Calculated properties

[r2SCAN meta-GGA] H8MnNa3 (space group I-42m, No. 121): energy above the convex hull = 4 meV/atom, E_coh per atom = 2.27 eV/atom, theoretical density = 2.08 g/cc